With r²SCAN molecular dynamics, we obtain for the recoil ejection of WCl2 from the surface of initially clean W(110) with 7.1 Cl atoms added per nm² (kick along the outward normal to the group WCl2 as a whole with ligands that it shared with its neighbours, which has 10 W-W and 4 Cl-W bonds to the surface and whose W lies 1.93 Å below the highest atom, 0.85 nm² cell at 0 K) (remark: not checked against measurements) an outward kinetic energy left to the WCl2 once it has escaped (estimated after a recoil of 11.87 eV) of 0.21 eV and an outward kinetic energy left to the WCl2 once it has escaped (estimated after a recoil of 17.65 eV) of 6.07 eV.

Calculations on gaseous As(NH2)(OtBu)2⁻ (doublet, anion of: aminobis(tert-butoxy)arsine) with ωB97X-D3(BJ) (remark: the ion is at best metastable) yield a As-N distance of 1.846 Å, a As-O distance (center to ligand) of 2.040 Å, a N-As-O angle of 82 degrees and a O-As-O angle of 162 degrees.

With r²SCAN with semicore states, we obtain for an O atom (bonded to 3 In at 2.03 to 2.10 Å) in amorphous indium-zinc oxide (5:1 In:Zn) (sample 3, generated by quenching, no defect introduced) (remark: such values missed their lab check; a learned potential made the glass) a quadrupole coupling C_Q of ¹⁷O of 4.56 MHz.

Calculations on the reaction Ru(C2H5)Cp(CO)* → Ru(C2H5)(Cp)* + CO* on Ru(10-15) with harmonic transition-state theory on r²SCAN+rVV10//rev-vdW-DF2 (remark: the same calculation in rev-vdW-DF2 missed its lab check on barriers; an adsorbate's ring lies on the surface, and has nearly left its metal) yield a log10 of the forward rate constant in s⁻¹ (200 °C) of 11.7, a log10 of the forward rate constant in s⁻¹ (300 °C) of 11.9, a log10 of the forward rate constant in s⁻¹ (400 °C) of 12.1 and a log10 of the backward rate constant in s⁻¹ (300 °C, per site at unit coverages) of 9.9.

Calculations on an O atom (neighbours In at 2.09 Å (which has 6 O), In at 2.12 Å (6 O), In at 2.15 Å (6 O)) in amorphous In-Ga-Zn-O (In:Ga:Zn = 3:1:1) (defect-free, melt-quenched sample 5, broadened by 1 eV, energy scale aligned to the experimental peak of ZnO) with r²SCAN with half a core hole (remark: such values missed their lab check; a learned potential made the glass) yield an onset of the O K-edge absorption (where the cross-section reaches 0.25 Mb) of 531.23 eV, a centroid of the O K-edge absorption (over 528 to 548 eV) of 538.43 eV, a peak energy of the O K-edge absorption (1st of 2 peaks) of 533.1 eV and a peak energy of the O K-edge absorption (2nd of 2 peaks) of 538.7 eV.

With binary-encounter-Bethe (BEB) theory on G0W0 levels//ωB97X-D3(BJ), we obtain for gaseous PbCl3 (name: lead trichloride) (remark: this method missed its lab check; too low, as an outer core shell is left out) a peak total electron-impact ionization cross section of 14.4 Å².

Calculations on a C atom (in CH3AlCl; bonded to 3 H and Al) of reacted AlMe2Cl (split into CH3AlBrCl (with Br from the slab, with no bond to the surface) and CH3 (on Si)) on bromine-passivated Si(100)-2×1 surface with a single Br on every dimer atom (adsorbate coverage of 0.85 per nm²) with r²SCAN on r²SCAN+rVV10 geometries (remark: other products may be lower) yield a Bader charge of C (ground state) of -0.73 e, a Bader charge of C (with the core hole, counting its charge) of -1.41 e and an adsorbate's gain of Bader electrons with the core hole (which overstates the charge transfer) of 0.15.

With r²SCAN+rVV10 on rescaled PBEsol geometries, we obtain for I atom adsorption on the (111) surface of Cu (space group No. 225) (non-reconstructed (332) vicinal, 11.7 Å terraces separated by close-packed type-B steps with triangular microfacets, I occupying fcc step sites 7.6 Å apart along the step, each binding 2 Cu on the step edge and 1 in the terrace) (remark: not checked against measurements) an energy relative to its best terrace site of -0.21 eV.

Calculations on an N atom (in C6H17N3Zr; bonded to 2 C and Zr; one of 2 alike) of the adsorbed product of the step O-Zr(NMe2)3* + O → O-Zr(NMe2)2(NMeCH2)* + OH (earlier: Zr(NMe2)4 binds at O-H and loses NMe2 as HNMe2) on α-cristobalite SiO2 (101) with silanol number α_OH = 4.9 nm⁻² (single silanols) (adsorbate coverage of 0.61 per nm²) with r²SCAN ΔSCF on r²SCAN+rVV10 geometries (remark: not checked against measurements; the product may have lower forms) yield a core-level N 1s binding-energy shift (relative to N bonded to 2 C and Zr in gaseous Zr(NMe2)4) of -0.15 eV, an initial-state part of the N 1s shift (relative to N bonded to 2 C and Zr in gaseous Zr(NMe2)4) of 0.48 eV and a final-state (screening) part of the N 1s shift (relative to N bonded to 2 C and Zr in gaseous Zr(NMe2)4) of -0.63 eV.

Calculations on an O atom (neighbours Ga at 1.99 Å (which has 5 O), In at 2.15 Å (5 O), In at 2.22 Å (6 O), In at 2.23 Å (5 O); 2.49 Å from the defect) at an O vacancy holding one H (charge +1; as H on metal; the missing O was bonded to 4 In; nearest metals In at 2.0 Å, In at 2.2 Å, In at 2.3 Å, In at 2.6 Å and In at 3.6 Å) in amorphous indium-gallium oxide (2:1 In:Ga) with r²SCAN ΔSCF (remark: not checked against measurements; a learned potential made the glass; without the cell's charged background, about 0.2 eV higher per unit of positive charge) yield a core-level O 1s binding-energy shift (relative to its element's mean in the defect-free film) of 0.30 eV.

With PBEsol, we obtain for Pca2₁ ZrO2 with 6.25% Ga on cation sites, compensated by vacancies on 1.56% of O sites ((001) film, equibiaxial strain +1%, one SQS realization (Zr30Ga2O63), lowest unconstrained path found for polarization switching in 32 f.u.) (remark: not checked against measurements; the path passes a structure below both polar states) a switching barrier of 18.2 meV per formula unit.

With HSE06-D3(BJ)//r²SCAN+rVV10, we obtain for the reaction O-H* + AlMe3 → O-AlMe2* + CH4 (first ligand exchange) on hydroxylated w-ZnO(10-10) (3.0 terminal OH, 3.0 bridging OH and 3.0 H2O per nm²) (slab model with a 1.34 nm² lateral cell) (remark: not checked against measurements) an adsorption energy before reaction (negative if bound) of -1.57 eV, a reaction energy (from the separated reactants to the separated products) of -3.08 eV, a reaction energy (from the separated reactants to the adsorbed products, before desorption) of -3.31 eV and a desorption energy of the gaseous product of 0.22 eV.

Calculations on an interstitial H atom near the interface of a HfO2 layer on Ge(001) (5.3 Å into the Ge from interface 2, the lower (001) face of Ge against HfO2, bonded to 2 Ge at charge +1, bonded to 1 Ge at charge -1, Fermi level at the VBM of Ge, against H2 molecules) with HISS (remark: one site in one model; not checked against measurements) yield a formation energy (charge 0) of 1.72 eV and a formation energy (charge -1) of 2.23 eV.

With r²SCAN+rVV10 on rev-vdW-DF2 geometries, we obtain for an ordered monolayer of the amine C18H39N (R-NH2 → RNH2*, R = octadecyl) on pristine m-ZrO2(001) (3.73 molecules/nm², 1 per cell) (remark: this kind of calculation missed its lab check; such changes were mostly too negative; the surface may rebuild to a lower form) a change in work function on coating (the step in the vacuum level, with no band bending) of -2.33 eV.

Calculations on the reaction S-S + HBr → S-Br + H-S of one molecule with one S-S bond in amorphous GeS2 (at one 2.06 Å bond picked as typical, with the attacked S bonded to 2 S, and the leaving S to 1 S and 1 Ge at an angle of 96° to the bond) with rev-vdW-DF2 on r²SCAN+rVV10 geometries (remark: barely checked against measurements; a learned potential made the glass; probably about 0.2 eV too low, to judge by coupled cluster on molecules) yield a transition-state energy (relative to the free gas and the empty glass) of 1.12 eV and an activation barrier (from the molecule's lowest state beside the bond) of 1.21 eV.

With G0W0@ωB97X-D3(BJ)//ωB97X-D3(BJ), we obtain for gaseous NiCl2(NCMe) (name: (acetonitrile)dichloronickel) (remark: not checked against measurements) a binding energy of occupied level 31 (counted from the highest, with levels of like energy grouped) of 26.5 eV and a binding energy of occupied level 32 (counted from the highest, with levels of like energy grouped) of 30.6 eV.

With PBEsol on HSE06 geometries, we obtain for a zinc-for-aluminum substitution adjacent to a magnesium-for-aluminum substitution in alpha-Al2O3 (space group No. 167) (charge -1, spin 1/2, about C1 symmetry, nucleus: O with 3 Al at 1.83 to 1.96 Å and 1 Zn at 2.12 Å, 2.52 Å from the atom with the most spin) (remark: HSE06, which gave the structure, may spread the hole too far) an isotropic ¹⁷O hyperfine coupling a of -6.69 MHz, an axial ¹⁷O hyperfine coupling b (A∥ = a + 2b) of -14.5 MHz, a quadrupole coupling eQVzz/h of ¹⁷O of 1.47 MHz and a net spin on the atom (in its Voronoi cell) of 0.090 electrons.

Calculations on interstitial hydrogen adjacent to a tantalum-for-molybdenum substitution in 2H-MoS2 (2H polytype, at the measured lattice, charge 0, C2v symmetry, atom: the defect's H, with 2 Mo and 1 Ta as neighbours) with r2SCAN yield a single-atom (Einstein) wavenumber (stiffest axis, with all other atoms held) of 1559 cm-1, a single-atom (Einstein) wavenumber (middle axis, with all other atoms held) of 1527 cm-1 and a single-atom (Einstein) wavenumber (softest axis, with all other atoms held) of 706 cm-1.

With HSE06 + transition-state theory with r²SCAN prefactors, we obtain for interstitial H in amorphous In-W-Zn oxide (In:W:Zn = 3:1:2) (155-atom sample no. 1) (remark: a learned potential made the glass; the activation energy is too high, to judge by measurements on In-Ga-Zn oxides) an activation energy of the defect's diffusivity (charge +1, 100 to 400 °C) of 1.00 eV and a log10 of the diffusivity's Arrhenius prefactor in cm²/s (charge +1, 100 to 400 °C) of -2.0.

With optB88-vdW//rev-vdW-DF2, we obtain for the reaction Ni(CH3NC(CH3)NCH2)(Me-amd)* → Ni(Me-amd)* + CH3NC(CH3)NCH2* on Al-terminated Ni2Al3(10-11) (Me-amd: N,N'-dimethylacetamidinate) (remark: the same calculation in rev-vdW-DF2 missed its lab check) an activation barrier from the adsorbed reactant of 0.89 eV.

With PBEsol (partly with r²SCAN force constants) + T-matrix and Boltzmann transport, we obtain for a bismuth-for-gallium substitution in GaN (charge state +2, free-carrier scattering neglected, defect concentration 1 × 10²⁰ cm⁻³) (remark: the same calculation in r2SCAN missed its lab check on dopants that give free carriers; the defect's scattering is probably a little low; from a small supercell, whose images affect the defect strongly) a lattice thermal conductivity at 300 K (perpendicular to c) of 88.0 W/(m K) and a lattice thermal conductivity at 300 K (along c) of 84.5 W/(m K).

Calculations on cleavage fracture on (111) planes in InP (space group No. 216) (split across an interplanar gap of 2.56 Å, exposing indium on one face and phosphorus on the opposite face) with PBEsol on rescaled r²SCAN geometries (remark: not checked against measurements) yield a peak traction (in rigid separation, estimated at r2SCAN's peak opening) of 15.1 GPa.

With HSE06, we obtain for an O atom (bonded to 1 C at 1.47 Å and 1 Si at 1.65 Å with an angle of 111°; 2.1 Å from the defect's centre; 0.5 Å into the amorphous SiO2 from the interface) at an O vacancy (charge +2; 0.6 Å into the amorphous SiO2 from the interface) in a stack of SiO2 film on (11-20)-oriented 4H-SiC (remark: one small model of the interface) an intrinsic-atomic-orbital (IAO) charge of O (ground state) of -0.61 e.

With r²SCAN+rVV10, we obtain for the band of the rock of CH3 bonded to Si (the highest in wavenumber of 3 such; 3 modes per cell) at the reacting site after the step S-H* + SiMe3(NMe2) → S-SiMe3* + HNMe2 on zinc-blende ZnS(110), with one H2S for each top Zn, a third of them split into SH and H (1.2 nm² cell) (remark: the product may have lower forms) a harmonic wavenumber (intensity-weighted mean) of 858 cm-1 and a harmonic wavenumber with D in place of H of 724 cm-1.

Calculations on an O atom (bonded to 1 Si at 1.64 Å and 1 Hf at 2.02 Å with an angle of 140°; 4.0 Å from the defect's centre; 0.8 Å into the amorphous HfO2 from the interface) at a Si dangling bond (backed by three Si) with N in place of the Si (charge 0; 1.2 Å into the Si from the interface) in a stack of (001)Si/HfO2 structure with HSE06 ΔSCF (remark: atoms' shifts narrowly missed their lab check; one small model of the interface) yield a core-level O 1s binding-energy shift (relative to the mean line inside the amorphous HfO2 without the defect) of 0.29 eV.

With G0W0@ωB97X-D3(BJ)//ωB97X-D3(BJ), we obtain for gaseous GaMe3(CO) (name: carbonyltrimethylgallium) (remark: not checked against measurements) a binding energy of occupied level 8 (counted from the highest, with levels of like energy grouped) of 21.4 eV, a binding energy of occupied level 9 (counted from the highest, with levels of like energy grouped) of 21.9 eV, a binding energy of occupied level 10 (counted from the highest, with levels of like energy grouped) of 25.0 eV and a binding energy of occupied level 11 (counted from the highest, with levels of like energy grouped) of 36.6 eV.

With PBEsol ΔSCF on r²SCAN+rVV10 geometries, we obtain for an N atom (in C12H30HfN3; bonded to 2 C and Hf; one of 3 alike) of reacted Hf(NEt2)4 (split into C12H30HfN3 (on O) and C4H10N (on Mo)) on Mo(110) with one threefold-site O atom per two top-layer Mo atoms (2×1 periodicity) (adsorbate coverage of 0.55 per nm²) (remark: not checked against measurements; other products may be lower) a core-level N 1s binding-energy shift (relative to N bonded to 2 C and Hf in gaseous Hf(NEt2)4, after adding the adsorbate-free surface's work function) of 0.05 eV.

With r²SCAN ΔSCF on r²SCAN+rVV10 geometries, we obtain for a Hf atom (in C4H12HfN2; bonded to 2 N, and to 3 O of the surface) of the adsorbed product of the step Hf(NMe2)3* → Hf(NMe2)2* + NMe2* (earlier: Hf(NMe2)4 dissociates at its bond to NMe2) on bare amorphous InGaZnO4 substrate (adsorbate coverage of 0.86 per nm²) (remark: not checked against measurements; one small patch, and a learned potential made the glass; the product may have lower forms; less sure for a transition metal in a compound) a core-level Hf 4f7/2 binding-energy shift (relative to Hf bonded to 4 N in gaseous Hf(NMe2)4) of 1.03 eV, an initial-state part of the Hf 4f7/2 shift (relative to Hf bonded to 4 N in gaseous Hf(NMe2)4) of 1.81 eV and a final-state (screening) part of the Hf 4f7/2 shift (relative to Hf bonded to 4 N in gaseous Hf(NMe2)4) of -0.78 eV.

Calculations on the reaction Mn(N2H4)* + N2H4(g) → Mn(N2H4)2* at a top Mn atom (originally bonded to 5 Cl) on MnCl2(10-14) (1.58 nm² cell) with ωB97M-V//r²SCAN+rVV10 (remark: not checked against measurements) yield a reaction energy of the ligand's uptake of -1.51 eV.

Calculations on a free-standing 2.95 nm thick (110) film of WSi2 (space group I4/mmm) (13 atomic layers, 300 K, current along [1-10]) with RPBE on rescaled r²SCAN geometries (remark: not checked against measurements) yield a ballistic conductance per width of 9.84 G₀/nm, a ballistic conductance per cross-sectional area of 0.256 ×10¹⁵ S/m², a ratio to the bulk's ballistic conductance per area of 1.92 and a ratio to the bulk's conductivity (at the same constant relaxation time) of 0.983.

Calculations on an unsupported (011) thin film of polar orthorhombic HfO2 (space group Pmn21) with a thickness of 5 metal-atom layers (indexed on a 3.4 × 5.1 × 3.8 Å cell, with 2 × (O replaced by 2 F) on each face per 43 Å² cell, faces named by its polarization as cut) with LDA on r²SCAN+rVV10 geometries (remark: not checked against measurements) yield an energy of the crystal that it was cut from relative to the bulk monoclinic (P21/c) phase of 101.0 meV per cation.

With B2GP-PLYP-D3(BJ)//ωB97X-D3(BJ), we obtain for the gas-phase ion-pair formation e⁻ + PtCl2(cod) → PtCl2⁻ + cod⁺ + e⁻ (cod: 1,5-cyclooctadiene) (remark: not checked against measurements) a thermochemical threshold energy at 0 K of 8.72 eV.